Simulation summary

optB88-vdW on rev-vdW-DF2 geometries predicts that an ordered monolayer of the phosphonic acid C18H39O3P (R-PO(OH)2 → RPO3* + H2, R = octadecyl) on clean Cu(111) single-crystal surface (areal density 3.64 nm⁻², 1-molecule supercell) (remark: not checked against measurements) has a reaction energy per molecule (from the uncoated surface and the gas, negative if favourable) of -2.41 eV.
HISS + transition-state theory with r2SCAN prefactors gives an O vacancy in amorphous In-Zn oxide (In:Zn = 1:1) (162-atom sample no. 6) (remark: a learned potential made the glass; not checked against measurements) a log10 of the defect's diffusivity in cm²/s (at 100 °C, Fermi level at the conduction band minimum, with trapping at charge 0) of -19.8, a log10 of the defect's diffusivity in cm²/s (at 200 °C, Fermi level at the conduction band minimum, with trapping at charge 0) of -15.8, a log10 of the defect's diffusivity in cm²/s (at 300 °C, Fermi level at the conduction band minimum, with trapping at charge 0) of -13.2 and a log10 of the defect's diffusivity in cm²/s (at 400 °C, Fermi level at the conduction band minimum, with trapping at charge 0) of -11.5.
rev-vdW-DF2 predicts that IrCp(CO)2 adsorbed on Si-terminated IrSi(011) (axes b < a < c) has a zero-point energy change on adsorption of -0.02 eV, a net Bader charge on the adsorbate of -1.09 e, a work function change on adsorption (one adsorbate per 1.57 nm²) of 0.01 eV and a highest harmonic wavenumber of the adsorbate of 3108 cm-1.
HSE06 predicts that Si on C's site in 4H-SiC (space group P63mc) (4H polytype, charge +1, spin 1/2, on the quasi-cubic site of C, about C1 symmetry, nucleus: C with 4 Si at 1.87 to 1.91 Å, 3.11 Å from the atom with the most spin, mean of 2 alike) has an isotropic ¹³C hyperfine coupling a of 16.2 MHz, an axial ¹³C hyperfine coupling b (A∥ = a + 2b) of 12.1 MHz, a net spin on the atom (in its Voronoi cell) of 0.110 electrons, a net s spin on the atom (in its PAW sphere) of 0.004 electrons and a net p spin on the atom (in its PAW sphere) of 0.067 electrons.
ωB97M-V//PBE0-D3(BJ) predicts that the gas-phase reaction GeH3Et → GeH2 + C2H6 (remark: this method missed its lab check) has an activation enthalpy at 298 K (one step) of 249.0 kJ/mol, a Gibbs energy of activation at 298 K and 1 bar (one step) of 246 kJ/mol, a Gibbs energy of activation at 500 K and 1 bar (one step) of 244 kJ/mol and a Gibbs energy of activation at 700 K and 1 bar (one step) of 243 kJ/mol.
RPBE on r2SCAN geometries gives the recoil ejection of F from the surface of Si(111):H (1 H per top Si) after H → F exchange at 5.2 sites/nm² (F recoil perpendicular to and away from the surface, outermost site, 1 F–Si surface bond, cell area 1.15 nm², 0 K) (remark: the same calculation in r2SCAN missed its lab check on differences between elements' cohesive energies) a frozen-atom removal energy (to take neutral F far away with every atom frozen) of 5.54 eV.
PBE0-D4//rev-vdW-DF2 predicts that solid Mo(C5H4tBu)2O (molecular crystal, space group C2/c, 2 formula units per primitive cell) (remark: the same calculation in rev-vdW-DF2 missed its lab check on differences between like compounds) has a static sublimation energy (no vibrations) of 106.3 kJ/mol, a sublimation enthalpy at 298 K (estimated as the static energy minus 2RT) of 101.4 kJ/mol and a D4 dispersion part of the static sublimation energy of 110.6 kJ/mol.
rev-vdW-DF2 gives the reaction Co(Me-amd)* → Co* + Me-amd* on Co/Si-terminated CoSi(100) (Me-amd: N,N'-dimethylacetamidinate) a Co-N distance in the transition state (breaking bond) of 2.52 Å, a magnitude of the transition state's imaginary frequency (rigid slab) of 54 cm-1, a net Bader charge on the adsorbate in the transition state of -0.71 e and a zero-point correction to the forward barrier of -0.02 eV.